Calculated properties

Crystal; Symmetry; Theory; Result
Na2CeVF8; P2/m; r²SCAN+U; "DOS effective mass m_d* of the conduction band 8.3 mₑ; N_c at 300 K 6e+20 per cm³; separation between the lowest conduction band and the next one of the same spin 1.25 eV; absolute energy difference between the majority- and minority-spin conduction band edges 1.21 eV; density-of-states mass m_d* for holes 25 mₑ; effective valence band density of states (300 K) 3.1e+21 per cm³"
C₈H₇CoN₃OS₂; P-1; r²SCAN+rVV10; "DOS effective mass m_d* of the conduction band 20 mₑ; N_c at 300 K 2.3e+21 per cm³; separation between the lowest conduction band and the next one of the same spin 0.00 eV; in-plane effective mass of holes 36 mₑ; density-of-states mass m_d* for holes 11 mₑ; effective valence band density of states (300 K) 9.7e+20 per cm³"
strontium arsenide Sr₃As₂; P-3m1; r²SCAN+rVV10; "DOS effective mass m_d* of the conduction band 0.77 mₑ; N_c at 300 K 1.7e+19 per cm³; ΔE to next CB 1.40 eV; effective mass of a hole (m*_h) 0.46 mₑ; density-of-states mass m_d* for holes 0.76 mₑ; effective valence band density of states (300 K) 1.7e+19 per cm³"
C₇H₉NO₄S; P-1; r²SCAN+rVV10; "DOS effective mass m_d* of the conduction band 4.1 mₑ; N_c at 300 K 2.1e+20 per cm³; ΔE to next CB 0.03 eV; effective mass of a hole (m*_h) 5.0 mₑ; density-of-states mass m_d* for holes 7.2 mₑ; effective valence band density of states (300 K) 4.8e+20 per cm³"
titanium iron nickel antimonide Ti₂FeNiSb₂; R3m; r²SCAN; "DOS effective mass m_d* of the conduction band 7.0 mₑ; N_c at 300 K 4.6e+20 per cm³; ΔE to next CB 0.10 eV; effective mass of a hole (m*_h) 1.4 mₑ; density-of-states mass m_d* for holes 2.8 mₑ; effective valence band density of states (300 K) 1.2e+20 per cm³"
cadmium nickel chloride CdNi₂Cl₆; P-31m; r²SCAN+U+rVV10; "DOS effective mass m_d* of the conduction band 30 mₑ; N_c at 300 K 4.1e+21 per cm³; separation between the lowest conduction band and the next one of the same spin 0.00 eV; effective mass of a hole (m*_h) 3.7 mₑ; density-of-states mass m_d* for holes 7.5 mₑ; effective valence band density of states (300 K) 5.1e+20 per cm³"
C₁₀H₂₂MnN₄O₁₆P₄; P-1; r²SCAN+U+rVV10; "DOS effective mass m_d* of the conduction band 14 mₑ; N_c at 300 K 1.3e+21 per cm³; separation between the lowest conduction band and the next one of the same spin 0.14 eV; absolute energy difference between the majority- and minority-spin conduction band edges 0.00 eV; effective mass of a hole (m*_h) 49 mₑ; density-of-states mass m_d* for holes 9.7 mₑ"
La6FeSn2S14; P3; r²SCAN; "DOS effective mass m_d* of the conduction band 4.9 mₑ; N_c at 300 K 2.7e+20 per cm³; separation between the lowest conduction band and the next one of the same spin 0.30 eV; absolute energy difference between the majority- and minority-spin conduction band edges 0.58 eV; effective mass of a hole (m*_h) 7.0 mₑ; density-of-states mass m_d* for holes 4.2 mₑ"
Al10Si2O19; Pm; r²SCAN; "DOS effective mass m_d* of the conduction band 0.65 mₑ; N_c at 300 K 1.3e+19 per cm³; ΔE to next CB 0.67 eV; effective mass of a hole (m*_h) 29 mₑ; density-of-states mass m_d* for holes 17 mₑ; effective valence band density of states (300 K) 1.8e+21 per cm³"
Rb₂VBr₂Cl₄; I4/mmm; r²SCAN+U+rVV10; "DOS effective mass m_d* of the conduction band 1.7 mₑ; N_c at 300 K 5.8e+19 per cm³; separation between the lowest conduction band and the next one of the same spin 0.03 eV; absolute energy difference between the majority- and minority-spin conduction band edges 0.85 eV; effective mass of a hole (m*_h) 3.0 mₑ; density-of-states mass m_d* for holes 2.1 mₑ"
MoSiP3O11; R-3c; r²SCAN+U; "DOS effective mass m_d* of the conduction band 18 mₑ; N_c at 300 K 1.9e+21 per cm³; separation between the lowest conduction band and the next one of the same spin 0.00 eV; density-of-states mass m_d* for holes 25 mₑ; effective valence band density of states (300 K) 3.2e+21 per cm³; separation of the two highest valence bands in the VBM spin channel 0.00 eV"
potassium gallium protactinium chloride KGaPaCl₆; P-31c; r²SCAN+rVV10; "DOS effective mass m_d* of the conduction band 25 mₑ; N_c at 300 K 3.2e+21 per cm³; separation between the lowest conduction band and the next one of the same spin 0.00 eV; absolute energy difference between the majority- and minority-spin conduction band edges 0.34 eV; density-of-states mass m_d* for holes 25 mₑ; effective valence band density of states (300 K) 3.2e+21 per cm³"
olivine-type CaYGaO₄; -; r²SCAN; "DOS effective mass m_d* of the conduction band 0.45 mₑ; N_c at 300 K 7.7e+18 per cm³; ΔE to next CB 1.03 eV; effective mass of a hole (m*_h) 3.0 mₑ; density-of-states mass m_d* for holes 7.4 mₑ; effective valence band density of states (300 K) 5.1e+20 per cm³"
Ca2BiInO6; R-3; r²SCAN; "DOS effective mass m_d* of the conduction band 0.46 mₑ; N_c at 300 K 7.9e+18 per cm³; ΔE to next CB 4.48 eV; effective mass of a hole (m*_h) 2.6 mₑ; density-of-states mass m_d* for holes 10 mₑ; effective valence band density of states (300 K) 8e+20 per cm³"
sodium manganese hafnium telluride Na₂MnHf₂Te₆; C2/m; r²SCAN+rVV10; "DOS effective mass m_d* of the conduction band 1.5 mₑ; N_c at 300 K 4.5e+19 per cm³; separation between the lowest conduction band and the next one of the same spin 0.04 eV; effective mass of a hole (m*_h) 0.60 mₑ; density-of-states mass m_d* for holes 1.2 mₑ; effective valence band density of states (300 K) 3.1e+19 per cm³"
PbCd(SeO₃)₂; R-3; r²SCAN; "DOS effective mass m_d* of the conduction band 0.86 mₑ; N_c at 300 K 2e+19 per cm³; ΔE to next CB 0.77 eV; effective mass of a hole (m*_h) 4.9 mₑ; density-of-states mass m_d* for holes 10 mₑ; effective valence band density of states (300 K) 8.3e+20 per cm³"
PbCuSF; P4/nmm; r²SCAN; "DOS effective mass m_d* of the conduction band 0.96 mₑ; N_c at 300 K 2.4e+19 per cm³; ΔE to next CB 0.83 eV; effective mass of a hole (m*_h) 1.3 mₑ; density-of-states mass m_d* for holes 6.4 mₑ; effective valence band density of states (300 K) 4e+20 per cm³"
zinc titanium oxide Zn₂TiO₄; Fd-3m; r²SCAN; "DOS effective mass m_d* of the conduction band 17 mₑ; N_c at 300 K 1.8e+21 per cm³; ΔE to next CB 0.00 eV; effective mass of a hole (m*_h) 1.8 mₑ; density-of-states mass m_d* for holes 3.5 mₑ; effective valence band density of states (300 K) 1.6e+20 per cm³"
SrCa2Se3; P-3m1; r²SCAN+rVV10; "DOS effective mass m_d* of the conduction band 1.0 mₑ; N_c at 300 K 2.5e+19 per cm³; ΔE to next CB 1.60 eV; effective mass of a hole (m*_h) 0.78 mₑ; density-of-states mass m_d* for holes 1.2 mₑ; effective valence band density of states (300 K) 3.1e+19 per cm³"
cadmium chromium tin oxide CdCr₂SnO₆; R3; r²SCAN+U; "DOS effective mass m_d* of the conduction band 0.45 mₑ; N_c at 300 K 7.5e+18 per cm³; separation between the lowest conduction band and the next one of the same spin 0.58 eV; effective mass of a hole (m*_h) 11 mₑ; density-of-states mass m_d* for holes 15 mₑ; effective valence band density of states (300 K) 1.5e+21 per cm³"
lithium tungsten nitride Li₆WN₄; P4₂/nmc; r²SCAN; "DOS effective mass m_d* of the conduction band 2.8 mₑ; N_c at 300 K 1.2e+20 per cm³; ΔE to next CB 0.04 eV; effective mass of a hole (m*_h) 1.7 mₑ; density-of-states mass m_d* for holes 2.4 mₑ; effective valence band density of states (300 K) 9.4e+19 per cm³"
BaAg₂SiTe₃S; Cm; r²SCAN+rVV10; "DOS effective mass m_d* of the conduction band 0.48 mₑ; N_c at 300 K 8.2e+18 per cm³; ΔE to next CB 1.42 eV; effective mass of a hole (m*_h) 0.43 mₑ; density-of-states mass m_d* for holes 0.42 mₑ; effective valence band density of states (300 K) 6.9e+18 per cm³"
Sr3GaRhO6; R-3c; r²SCAN; "DOS effective mass m_d* of the conduction band 0.50 mₑ; N_c at 300 K 9e+18 per cm³; ΔE to next CB 0.11 eV; effective mass of a hole (m*_h) 3.5 mₑ; density-of-states mass m_d* for holes 8.1 mₑ; effective valence band density of states (300 K) 5.8e+20 per cm³"
Zr₃TeBr₇; P3m1; r²SCAN+rVV10; "DOS effective mass m_d* of the conduction band 5.1 mₑ; N_c at 300 K 2.9e+20 per cm³; separation between the lowest conduction band and the next one of the same spin 0.23 eV; effective mass of a hole (m*_h) 8.4 mₑ; density-of-states mass m_d* for holes 7.0 mₑ; effective valence band density of states (300 K) 4.7e+20 per cm³"
NiZrTeO₆; P-31c; r²SCAN+U; "DOS effective mass m_d* of the conduction band 0.61 mₑ; N_c at 300 K 1.2e+19 per cm³; separation between the lowest conduction band and the next one of the same spin 0.20 eV; effective mass of a hole (m*_h) 3.3 mₑ; density-of-states mass m_d* for holes 9.6 mₑ; effective valence band density of states (300 K) 7.4e+20 per cm³"
Li2SrUTe4; P2/m; r²SCAN+rVV10; "DOS effective mass m_d* of the conduction band 3.4 mₑ; N_c at 300 K 1.6e+20 per cm³; separation between the lowest conduction band and the next one of the same spin 0.30 eV; effective mass of a hole (m*_h) 1.9 mₑ; density-of-states mass m_d* for holes 3.4 mₑ; effective valence band density of states (300 K) 1.6e+20 per cm³"
β-Ga₂O₃; C2/m; r²SCAN; "DOS effective mass m_d* of the conduction band 0.26 mₑ; N_c at 300 K 3.4e+18 per cm³; ΔE to next CB 3.26 eV; effective mass of a hole (m*_h) 3.5 mₑ; density-of-states mass m_d* for holes 7.6 mₑ; effective valence band density of states (300 K) 5.2e+20 per cm³"
rubidium magnesium antimonide RbMg₄Sb₃; P4/mmm; r²SCAN+rVV10; "DOS effective mass m_d* of the conduction band 0.39 mₑ; N_c at 300 K 6.1e+18 per cm³; ΔE to next CB 0.86 eV; effective mass of a hole (m*_h) 0.65 mₑ; density-of-states mass m_d* for holes 1.6 mₑ; effective valence band density of states (300 K) 5.1e+19 per cm³"
cesium sodium plutonium oxide Cs₄NaPu₃O₁₂; Im-3m; r²SCAN; "DOS effective mass m_d* of the conduction band 1.8 mₑ; N_c at 300 K 6.1e+19 per cm³; separation between the lowest conduction band and the next one of the same spin 0.36 eV; absolute energy difference between the majority- and minority-spin conduction band edges 0.39 eV; effective mass of a hole (m*_h) 5.8 mₑ; density-of-states mass m_d* for holes 3.3 mₑ"
Cs₅RbZnCoO₅; Cm; r²SCAN+U+rVV10; "DOS effective mass m_d* of the conduction band 0.30 mₑ; N_c at 300 K 4.1e+18 per cm³; separation between the lowest conduction band and the next one of the same spin 1.37 eV; absolute energy difference between the majority- and minority-spin conduction band edges 0.16 eV; effective mass of a hole (m*_h) 41 mₑ; density-of-states mass m_d* for holes 12 mₑ"
Ba2BeZrS5; Cmc21; r²SCAN+rVV10; "DOS effective mass m_d* of the conduction band 0.81 mₑ; N_c at 300 K 1.8e+19 per cm³; ΔE to next CB 0.20 eV; effective mass of a hole (m*_h) 2.0 mₑ; density-of-states mass m_d* for holes 3.0 mₑ; effective valence band density of states (300 K) 1.3e+20 per cm³"
MnTe₆O₁₃; R-3; r²SCAN+U; "DOS effective mass m_d* of the conduction band 4.3 mₑ; N_c at 300 K 2.3e+20 per cm³; separation between the lowest conduction band and the next one of the same spin 0.08 eV; effective mass of a hole (m*_h) 37 mₑ; density-of-states mass m_d* for holes 16 mₑ; effective valence band density of states (300 K) 1.7e+21 per cm³"